{"formula": "rock-salt KF(100) on top of cubic SiGe(110)", "xc": "r2SCAN+rVV10 with HSE06 band edges", "VBO (KF relative to SiGe) [eV]": -5.00, "CBO (KF relative to SiGe) [eV]": 2.40}
{"formula": "P-62m SrAs(10-10) on P4/nmm LaCuOS(001)", "xc": "r2SCAN+rVV10 with HSE06 band edges", "VBO (SrAs relative to LaCuOS) [eV]": 0.740, "CBO (SrAs relative to LaCuOS) [eV]": -1.54}